Computed values

At the scalar-relativistic MP2 level, an isolated pair of neutral Kr and Nb atoms (lowest electronic state found, relative to the separate atoms) (remark: not checked against measurements) shows an interaction energy ΔE<sub>int</sub> at 0.4 Å of 4323.7 eV, an interaction energy ΔE<sub>int</sub> at 0.45 Å of 3158.6 eV, an interaction energy ΔE<sub>int</sub> at 0.5 Å of 2272.3 eV, an interaction energy ΔE<sub>int</sub> at 0.6 Å of 1223.0 eV, an interaction energy ΔE<sub>int</sub> at 0.7 Å of 721.5 eV and an interaction energy ΔE<sub>int</sub> at 0.8 Å of 454.9 eV.
According to scalar-relativistic Hartree-Fock, an isolated neutral Zn–Ir atom pair (lowest electronic state found, relative to the separate atoms) (remark: not checked against measurements; lacks spin-orbit coupling, which matters here) has an interaction energy ΔE<sub>int</sub> at 1.6 Å of 13.21 eV, an interaction energy ΔE<sub>int</sub> at 1.8 Å of 5.407 eV, an interaction energy ΔE<sub>int</sub> at 2 Å of 1.949 eV and an interaction energy ΔE<sub>int</sub> at 2.2 Å of 0.500 eV.
At the scalar-relativistic ωB97M-V level, an isolated neutral V–Ni atom pair (lowest electronic state found, relative to the separate atoms) (remark: not checked against measurements) shows an interaction energy ΔE<sub>int</sub> at 1.8 Å of -0.275 eV and an interaction energy ΔE<sub>int</sub> at 2 Å of -0.876 eV.
At the scalar-relativistic LDA level, an isolated pair of neutral B and O atoms (lowest electronic state found, relative to the separate atoms) (remark: not checked against measurements) shows an interaction energy ΔE<sub>int</sub> at 0.25 Å of 624.9 eV, an interaction energy ΔE<sub>int</sub> at 0.3 Å of 418.6 eV, an interaction energy ΔE<sub>int</sub> at 0.35 Å of 295.5 eV, an interaction energy ΔE<sub>int</sub> at 0.4 Å of 218.2 eV, an interaction energy ΔE<sub>int</sub> at 0.45 Å of 165.3 eV and an interaction energy ΔE<sub>int</sub> at 0.5 Å of 124.1 eV.
According to scalar-relativistic PBE0, an isolated pair of neutral S and Ti atoms (lowest electronic state found, relative to the separate atoms) (remark: not checked against measurements) has an interaction energy ΔE<sub>int</sub> at 1.6 Å of 0.299 eV and an interaction energy ΔE<sub>int</sub> at 1.8 Å of -3.645 eV.
At the scalar-relativistic MP2 level, an isolated neutral As–I atom pair (lowest electronic state found, relative to the separate atoms) (remark: not checked against measurements) shows an interaction energy ΔE<sub>int</sub> at 2.4 Å of -2.143 eV.
According to scalar-relativistic r²SCAN, an isolated neutral W–Hg atom pair (lowest electronic state found, relative to the separate atoms) (remark: not checked against measurements; lacks spin-orbit coupling, which matters here) has an interaction energy ΔE<sub>int</sub> at 1.2 Å of 133.1 eV, an interaction energy ΔE<sub>int</sub> at 1.3 Å of 87.21 eV, an interaction energy ΔE<sub>int</sub> at 1.4 Å of 58.01 eV, an interaction energy ΔE<sub>int</sub> at 1.5 Å of 39.00 eV, an interaction energy ΔE<sub>int</sub> at 1.6 Å of 26.11 eV and an interaction energy ΔE<sub>int</sub> at 1.8 Å of 11.70 eV.
At the scalar-relativistic CCSD(T) level, an isolated neutral Be–Ar atom pair (lowest electronic state found, relative to the separate atoms) (remark: not checked against measurements) shows an interaction energy ΔE<sub>int</sub> at 3.5 Å of 0.013 eV.